TlSrGeCl5 (space group C2/c, no. 15) was studied in r2SCAN+rVV10, where its theoretical electronic band gap equals 3.76 eV.
Within r²SCAN, Ti5In (space group Cmmm, no. 65) is found to have a theoretical electronic band gap of 0.00 eV.